trigonal LaMnHfO₅ (space group P31m, trigonal) was studied in r2SCAN+U, where its density equals 7.21 g/cc and its signed distance to the hull of all other phases (positive above) equals 33 meV per atom.
ZrNb2Fe4Ni (space group R3m) was studied in r²SCAN, where its density equals 8.13 g/cc, its signed distance to the hull of all other phases (positive above) equals 70 meV per atom, its atomization energy per atom equals 5.31 eV per atom and its Fermi-level density of states equals 0.81 per eV per atom.
orthorhombic SrZrSi (space group Pmmn, orthorhombic) was studied in r²SCAN, where its density equals 4.03 g/cc, its signed distance to the hull of all other phases (positive above) equals 56 meV per atom, its atomization energy per atom equals 4.66 eV per atom and its Fermi-level density of states equals 0.25 per eV per atom.
trigonal MgCo₃Zn₂ (space group P3m1, trigonal) was studied in r²SCAN (remark: the magnetic order is undecided), where its largest atom-resolved magnetic moment equals 1.98 Bohr magnetons, its μ_0M equals 0.79 T, its absolute spin polarisation at the Fermi level equals 47 % and its FM stabilisation energy against the most favourable competing order equals 0.0 meV per magnetic atom.
Within r2SCAN+rVV10, rhombohedral ZnPtS₂ (space group R3̄, rhombohedral) is found to have a mean atomic volume of 18.0 Å3/atom.
La5Ge8 (space group Fdd2) was studied in HSE, where its net magnetization equals 0.00 μ_B/atom.
trigonal InSi (space group P3̄m1, trigonal) was studied in r²SCAN, where its E_form equals 0.21 eV per atom.
Within HSE06+D3, orthorhombic Mn₃Te₂Cl₄ (space group Pnnm, orthorhombic) is found to have a mean atomic volume of 23.8 Å3/atom.
Within r²SCAN, Y2Zr4O11 (space group Cm) is found to have a bulk modulus B_0 of 208 GPa.
Within r²SCAN, triclinic In₅BiSe (space group P1̄, triclinic) is found to have a net magnetization of 0.00 μ_B/atom.
In2SbTe2 (space group P-3m1) was studied in r2SCAN+rVV10, where its net magnetization equals 0.00 μ_B/atom.
Within r2SCAN+rVV10, NiCoMnMo4B7N7Se2S6Cl6 (space group P-3) is found to have a largest atom-resolved magnetic moment of 4.48 Bohr magnetons, a μ_0M of 0.00 T and a FM stabilisation energy against the most favourable competing order of -3 meV per magnetic atom.
Within r2SCAN+U+rVV10, trigonal MnWO₄(SeO₃) (space group P3̄, trigonal) is found to have an E_form of -1.62 eV per atom.
trigonal ordered Sc₀.₈Al₀.₂N (space group P3m1, trigonal) was studied in r²SCAN, where its E_form equals -1.94 eV per atom.
TiTa2Co9 (space group P-3m1) was studied in a learned potential, harmonic, on a structure that the potential relaxed and DFT didn't, where its lowest Γ-point optical phonon frequency from a machine-learned potential (negative if imaginary) equals 98 cm⁻¹, its MLIP highest zone-center phonon frequency without the non-analytical correction equals 290 cm⁻¹, its phonon ω_min over cell-doubling q (ML potential, < 0 if imaginary) equals 67 cm⁻¹, its largest imaginary phonon frequency from a machine-learning potential (given as negative, 0 if none) equals 0 cm⁻¹, its maximum phonon frequency (machine-learning potential) equals 290 cm⁻¹ and its average vibrational frequency calculated with a machine-learned force field equals 201 cm⁻¹.
Within r2SCAN+rVV10, Bi2PoTe2 (space group P21/m) (remark: without spin-orbit coupling) is found to have a calculated band-gap energy of 0.49 eV.